Computed values

When HfTiIn4Al6 (I-42m) is calculated with r2SCAN, the volume per atom is 19.7 A^3/atom. When TaNb2MoC4 (Cm) is calculated with PET-OMat-S (machine-learned potential) (remark: without LO-TO splitting), the ω_max(Γ) is 669 cm^-1. We ran PET-MAD-S 1.6 (machine-learned potential) on SrAuBi (I4_1md) and found that its ΔE relative to P-6m2 is 22.99 meV per atom. When C15b MgCu4Sn is calculated with r2SCAN, the density of states within about 0.2 eV of the Fermi energy is 0.140 states/eV per atom. We ran LDA on CsKNaP (P-3m1) and found that its volume per atom is 31.2 A^3/atom. When Ba4Sr3MgSi4 (Pm) is calculated with WC (remark: doubtful: it includes the strain energy of another functional's geometry), the formation energy from the elements is -0.37 eV per atom. When Pd5Ni4 (Immm) is calculated with SevenNet-0 (machine-learned potential), the K0 is 189 GPa. When MoRhCoCu (F-43m) is calculated with PBEsol+DMFT (remark: not the ground state), the maximum long-time d-shell magnetic moment in the paramagnetic phase is 0.705 Bohr magnetons, the max. d-shell μ_inst is 1.785 Bohr magnetons and the m*/m_band is 1.749. When V2Fe2PtNi3 (I4mm) (in the Mn2Fe2PtNi3 lattice) is calculated with r2SCAN (remark: doubtful: it relaxed to a cell whose proportions differ from the given one's by over 8%), the calculated E_gap is 0.00 eV. When C3H6N8 (P-1) is calculated with LDA (remark: doubtful), the hole effective mass mh* harmonically averaged over directions is 2.837 m_0. When Hg5STe4 (Imm2) (+1% isotropic strain within the (010) plane) is calculated with GAM, the volume per atom is 37.5 A^3/atom. When NaTaF6 (P4_2/mcm) ([001], [110] shear strain component = +2.25%) is calculated with r²SCANh, the calculated E_gap is 7.97 eV.